Computed values

According to SevenNet-l3i5 (machine-learned potential), rhombohedral V$_2$Ta$_3$Mo$_2$C$_7$ (space group No. 160) has a lowest optical phonon at the zone centre (negative if imaginary) of -41.63 cm⁻¹. At the Stillinger-Weber (force field) level, Hg2CdSTe2 (space group I-4m2) shows a lowest optical phonon at the zone centre (negative if imaginary) of 54.12 cm⁻¹. At the MACE-MPA-0 (machine-learned potential) level, cubic WNi$_4$Al (space group No. 216) shows a lowest optical phonon at the zone centre (negative if imaginary) of -78.35 cm⁻¹. At the rev-vdW-DF2 level, monoclinic TlGaCl$_6$ (space group No. 5) shows a lowest optical phonon at the zone centre (negative if imaginary) of 47.01 cm⁻¹, an onset of strong absorption (10 per μm) of 2.606 eV, a reflectance at 589 nm of 17.05 %, a refractive index at 589 nm of 2.407, an extinction coefficient at 589 nm of 0.002 and a refractive index at 193 nm of 2.489. At the DFT (PBEsol) level, monoclinic VFePdNi (space group No. 10) shows a lowest optical phonon at the zone centre (negative if imaginary) of 88.40 cm⁻¹. At the DFT (r2SCAN) level, a sheet of ZnCl2 (+1.5% biaxial strain in its plane) shows a lowest optical phonon at the zone centre (negative if imaginary) of 116.6 cm⁻¹. At the PET-MAD-S 1.6 (machine-learned potential) level, rhombohedral Pt$_3$AuBi$_8$ (space group No. 148) shows a lowest optical phonon at the zone centre (negative if imaginary) of 37.44 cm⁻¹. According to DFT (PBEsol), orthorhombic ordered Rb$_2$Zr$_{0.5}$Ti$_{0.5}$P$_2$ (space group No. 23) has a lowest optical phonon at the zone centre (negative if imaginary) of 49.81 cm⁻¹. According to PET-MAD-S 1.6 (machine-learned potential), Y4TiN5 (space group I4/m) has a lowest optical phonon at the zone centre (negative if imaginary) of -241.0 cm⁻¹. At the PET-OMat-S (machine-learned potential) level, orthorhombic CaFeSn$_2$ (space group No. 63) shows a lowest optical phonon at the zone centre (negative if imaginary) of -58.13 cm⁻¹. At the DFT (r2SCAN) level, tetragonal Cr$_5$Au$_3$ (space group No. 123) (remark: doubtful: it relaxed to a cell whose proportions differ from the given one's by over 8%) shows a lowest optical phonon at the zone centre (negative if imaginary) of 61.64 cm⁻¹. According to PET-MAD-S 1.6 (machine-learned potential), tetragonal Cs$_2$PbF$_2$I$_4$ (space group No. 139) has a lowest optical phonon at the zone centre (negative if imaginary) of -35.61 cm⁻¹. According to EAM (force field), tetragonal TiAg$_2$Al (space group No. 123) (remark: doubtful: it relaxed to a cell whose proportions differ from the given one's by over 8%) has a lowest optical phonon at the zone centre (negative if imaginary) of 71.51 cm⁻¹. According to hybrid DFT (HSE06), cubic CoAl$_2$ (space group No. 225) has a lowest optical phonon at the zone centre (negative if imaginary) of 272.2 cm⁻¹. According to DFT (PBEsol), trigonal WNb$_3$C$_2$N$_2$ (space group No. 156) has a lowest optical phonon at the zone centre (negative if imaginary) of 115.0 cm⁻¹. According to SevenNet-l3i5 (machine-learned potential), rhombohedral Ca$_2$Ag$_3$Ga (space group No. 166) has a lowest optical phonon at the zone centre (negative if imaginary) of 54.19 cm⁻¹. At the PET-OMAD-S (machine-learned potential) level, Sc5RhPt4 (space group P4/mmm) shows a lowest optical phonon at the zone centre (negative if imaginary) of 42.03 cm⁻¹. At the DFT (PBEsol) level, tetragonal ZrNi$_2$Sb$_2$ (space group No. 139) shows a lowest optical phonon at the zone centre (negative if imaginary) of 82.13 cm⁻¹, a reflectance at 589 nm of 50.89 %, a refractive index at 589 nm of 3.043, an extinction coefficient at 589 nm of 2.905, a refractive index at 193 nm of 1.635 and an extinction coefficient at 193 nm of 2.391. At the r²SCAN+D3(BJ) level, hexagonal La$_4$PdCuZn$_2$ (space group No. 187) shows a lowest optical phonon at the zone centre (negative if imaginary) of 30.32 cm⁻¹. At the DFT (r2SCAN) level, trigonal UBi$_2$O$_6$ (space group No. 164) (under biaxial strain of +1% in the (0001) plane) shows a lowest optical phonon at the zone centre (negative if imaginary) of 61.87 cm⁻¹, a mean electronic relative permittivity of 7.024, a long-wavelength refractive index (mean over directions) of 2.650 and a birefringence (extraordinary less ordinary index) of -0.053. According to DFT (PBEsol), WRu2Ni (space group P4/mmm) has a lowest optical phonon at the zone centre (negative if imaginary) of 122.1 cm⁻¹. At the MACE-MPA-0 (machine-learned potential) level, monoclinic CuSn$_2$Sb$_3$ (space group No. 8) shows a lowest optical phonon at the zone centre (negative if imaginary) of 26.97 cm⁻¹. According to GAM, Co2NiGa (space group P4/mmm) has a lowest optical phonon at the zone centre (negative if imaginary) of 185.5 cm⁻¹. According to DFT (PBEsol), UFe2P2 (space group P4/nmm) (+1.5% biaxial strain in the (001) plane) has a lowest optical phonon at the zone centre (negative if imaginary) of 70.04 cm⁻¹.